Calculated properties

HSE06 hybrid DFT predicts that a N–Ta defect pair (N_{O}–Ta_{Hf}) in hafnium zirconium oxide HfZrO₄ (Pc, No. 7) (ordered alloy, lowest-energy configuration for each charge state) (remark: the supercell may bias an open shell's anisotropy; not checked against measurements) has a minimum principal component of the elastic dipole tensor, charge state -1, Fermi level at the valence band maximum (positive for expansion) of -2.4 eV, an elastic dipole P_mid (intermediate eigenvalue, positive for outward expansion of the crystal), charge -1, EF = VBM of 3.1 eV and a largest elastic dipole eigenvalue at charge -1, Fermi energy at the valence-band maximum (positive if the lattice expands) of 4.3 eV.
r2SCAN meta-GGA gives Zr impurity at the (11-23) symmetric tilt boundary with [1-100] tilt axis in hexagonal close-packed Ru (solute on the Ru site 1.2 Å away from the interface plane, boundary area of 0.83 nm² per solute atom) (remark: this method missed its lab check) a segregation energy from substitutional solution in bulk ruthenium (negative when the solute is bound) of -0.71 eV.
r2SCAN meta-GGA gives the complex formed by vanadium on a lattice site and a monovacancy in W (Im-3m, No. 229) (minimum-energy geometry along the jump path) (remark: a rival form or path lies close; the same calculation in PBEsol missed its lab check) a minimum principal component of the elastic dipole tensor (positive = expansive) of -16.1 eV, an intermediate principal elastic dipole component (sign convention: positive = expansive) of -15.9 eV and an elastic dipole tensor, max. principal value (> 0 for expansion) of -15.5 eV.
r2SCAN+rVV10 gives the band of the W-O stretch of O bonded to Ga and W (mixed with the Ga-O stretch of O bonded to Ga and W; one mode per cell) at the reacting site after the step O-WF5* + H2O → O-WF4(OH)* + HF (earlier: WF6 binds at O-H and loses F as HF) on amorphous InGaZnO4 with 6.9 OH per nm² (1.2 nm² cell) (remark: such values missed their lab check in r2SCAN+rVV10; one small patch, and a learned potential made the glass; the product may have lower forms) a harmonic frequency of 859 cm^-1 and a harmonic freq. (deuterated, H → D) of 864 cm^-1.
rev-vdW-DF2 gives the reaction H2* → 2 H* on Si-terminated MnP-type RhSi(011) (axes b < a < c) precovered with 18.9 F per nm² (cell cross-section 1.58 nm^2) (remark: not checked against measurements; the surface itself rearranges; the layer rearranges into a lower form than its reference; an adsorbed state may be short-lived; the layer has a lower arrangement that the search missed; may include a further rebuilding of the surface) a ΔE_rxn (species adsorbed separately) of 4.65 eV.
r2SCAN on HSE06 geometries gives a Ge–Mg defect pair (Ge_{Ga}–Mg_{Ga}) in monoclinic Ga₂O₃ (charge +1, spin 1/2, on the Ga site with 4 O at a mean 1.84 Å and the Ga site with 6 O at a mean 2.00 Å, about C1 symmetry, nucleus: Mg with 6 O at 1.99 to 2.11 Å, part of the defect, 2.1 Å from the atom with the most spin) an e²qQ/h for ²⁵Mg of -4.25 MHz and a Voronoi spin population of the atom of -0.003 electrons.
HSE06 hybrid DFT predicts that a substitutional Mn impurity at the Y site in cubic yttria (Ia-3) (charge +1, spin 3/2, on the Y site with 6 O at a mean 2.28 Å, about S6 symmetry, nucleus: O with 1 Mn at 2.00 Å and 3 Y at 2.34 to 2.36 Å, 2.0 Å from the atom with the most spin, mean of 6 alike) has a principal component of A(¹⁷O) with the smallest absolute value of -3.30 MHz, a ¹⁷O HFC principal value Aii (second largest in magnitude) of -3.71 MHz, a largest-magnitude principal value of the ¹⁷O hyperfine tensor of 9.68 MHz and a core-polarisation term of the isotropic ¹⁷O HFCC of -1.80 MHz.
r2SCAN on r2SCAN+rVV10 geometries predicts that an O atom (in C5CrO5; bonded to C; 2.4 Å above the adsorbate-free surface's top heavy atom; one of 4 alike) of the adsorbed product of the step Cr(CO)6 → Cr(CO)5* + CO on β-Si3N4(0001) with 6.0 NH2 and 6.0 NH per nm² (coverage 0.67 per nm²) (remark: the product may have lower forms) has a net Bader charge of the oxygen atom in the ground state of -1.17 e and a spread of the O 1s initial-state shifts across like atoms (highest minus lowest) of 0.26 eV.
DFT-LDA gives HfO₂ (polar orthorhombic Pca2₁) doped with Tb on 6.25% of the cation sublattice and charge-balanced by vacancies on 1.56% of O sites (relaxed lattice parameters and positions (zero stress), one Hf₃₀Tb₂O₆₃ SQS, no configurational averaging) (remark: not checked against measurements) an a-axis lattice parameter of 5.198 Å, a lattice constant b of 4.994 Å and a unit-cell parameter c of 5.028 Å.
LAK ΔSCF on r2SCAN geometries gives a Ti atom (bonded to 5 N at 1.98 to 2.25 Å and 1 Si at 2.98 Å; 2.2 Å from the defect's centre; in the electrode's outer plane) at an O vacancy (2.0 Å into the amorphous SiO2 from the electrode's outer plane) in a stack of TiN(001)/a-SiO₂/TiN(001) MIM structure with 1.7 added oxygen atoms per nm² (remark: atoms' shifts narrowly missed their lab check; one small model of the interface) a Ti 2p3/2 XPS peak position in binding energy (EF = 0, calibrated to one measured peak) of 454.90 eV and a Ti 2p BE shift vs. the mean BE inside the defect-free electrode of -0.07 eV.
HSE06 ΔSCF on r2SCAN+rVV10 geometries predicts that an Al atom (in C3H7AlO; bonded to O, and to 3 O of the surface) of the adsorbed product of the step O-H* + O-AlMe(OiPr)* → (O)2Al(OiPr)* + CH4 (earlier: AlMe2(OiPr) monomer binds at O-H and loses Me as CH4) on α-Al₂O₃ (0001) (hydroxylated, bridging OH: 15.3 nm⁻²) (adsorbate coverage of 0.73 per nm²) (remark: not checked against measurements; the product may have lower forms) has an Al 2p3/2 binding energy shift vs. gaseous dimethylaluminum isopropoxide (reference Al bonded to O and 2 C) of -2.14 eV.
r2SCAN meta-GGA gives Sc on Hf's site next to interstitial H in monoclinic HfO2 (P21/c) (in its lowest form at each charge) (remark: the pair may not be bound; not checked against measurements) a relaxation volume in charge state -2 with the Fermi level at the valence band maximum of 6.3 Å^3, a defect relaxation volume in charge state -2 at EF = E_CBM of 4.6 Å^3, a slope of defect formation energy vs. (001) biaxial tensile strain, charge state -2, Fermi level at VBM of -125 meV/% and a strain sensitivity of the charged-state formation energy at the VBM, q = -2, uniaxial tensile stress along [100], signed per unit tensile strain of -142 meV/%.
RPBE predicts that a single Au atom adsorbed on Al(110) (remark: the same calculation in r2SCAN+rVV10 missed its lab check on barriers) has an adatom migration barrier for hopping in the most favorable direction of 0.559 eV, an adatom migration barrier for hopping in the second most favourable direction of 0.761 eV and a surface exchange barrier of 0.464 eV.
HSE06 hybrid DFT gives a Hf–P defect pair (Hf_{Ge}–P_{Ge}) in quartz-type GeO₂ (charge 0, spin 1/2, about C1 symmetry, nucleus: P with 4 O at 1.53 to 1.56 Å, part of the defect, 3.55 Å from the atom with the most spin) (remark: this charge is never the stable one) a Voronoi spin population of the atom of 0.002 electrons and a Nd↑ − Nd↓ in the atom's PAW sphere of 0.002 electrons.
r2SCAN+rVV10//rev-vdW-DF2 gives the reaction Cu(dmap)2* → Cu(dmap)* + dmap* on Al-terminated θ-CuAl2(001) precovered with 5.5 C2H5 per nm² (1.83 nm² cell, dmap: 1-dimethylamino-2-propoxide) (remark: the same calculation in rev-vdW-DF2 missed its lab check on clean surfaces' barriers; the surface itself rearranges; the layer rearranges into a higher form than its reference, and a lower one may exist; the clean surface was searched harder than the layer; the clean surface's value is doubtful) a change in apparent activation energy relative to the clean surface, both measured from the gas phase of 4.23 eV.
HSE06 hybrid DFT gives O on P's site next to a vacancy of In in zinc-blende InP (F-43m) (charge -1, spin 1/2, about Cs symmetry, nucleus: P with 3 In at 2.51 to 2.53 Å, 3.98 Å from the atom with the most spin, mean of 2 alike) (remark: the isotropic part lacks core polarization) a ³¹P isotropic hyperfine interaction a_iso of 67.9 MHz and a ³¹P dipolar HFC A_dip (A∥ = A_iso + 2A_dip) of 7.60 MHz.